Computed values

Compound & Case & Method & Remark & Result \\
\hline
4H-SiC & sulfur–vacancy complex (S_C–V_C), 4H polytype, charge +2, on the C site with 4 Si at 1.89 Å and the C site with 4 Si at 1.88 to 1.90 Å, atom: Si with 2 C at 1.87 Å, 1 S at 2.39 Å and 1 Si at 2.42 Å, 1.6 Å from the defect & r2SCAN & - & ground-state partial charge on silicon from Bader analysis 1.57 e; Bader charge difference Δq of Si (defective minus pristine crystal) -1.16 e \\
OH-terminated α-quartz SiO2(0001) with 9.7 OH nm⁻² as geminal silanols & surface Si atom (bonded to 3 O, and to S of the adsorbate; 1.0 Å below the adsorbate-free surface's top heavy atom) beside reacted atomic S (turned into HOS (with OH from the slab, on Si)), coverage 0.70 per nm² & r²SCAN on r²SCAN+rVV10 geometries & other products may be lower & Bader effective charge of silicon in the ground state 3.09 e; Q_Bader of Si (final state, incl. core-hole charge) 2.83 e \\
bare β-Si3N4(0001) & surface Si atom (bonded to 3 N, and to C of the adsorbate; 0.2 Å below the adsorbate-free surface's top heavy atom; one of 2 alike) beside reacted GaEt3 (split into C2H5Ga (on N) and 2 × C2H5 (on Si)), coverage 0.67 per nm² & r²SCAN on r²SCAN+rVV10 geometries & the surface is metastable, as it has a lower form; other products may be lower & Bader effective charge of silicon in the ground state 2.96 e; Q_Bader of Si (final state, incl. core-hole charge) 2.53 e \\
clean p(2×2)-reconstructed Si0.5Ge0.5(100) surface with asymmetric dimers & surface Si atom (bonded to Si and 2 Ge, and to Cl of the adsorbate; 0.7 Å below the adsorbate-free surface's top heavy atom) beside intact adsorbed HfCl4, coverage 0.82 per nm² & r²SCAN on r²SCAN+rVV10 geometries & one random arrangement of the alloy & Bader effective charge of silicon in the ground state 0.36 e; Q_Bader of Si (final state, incl. core-hole charge) -0.41 e \\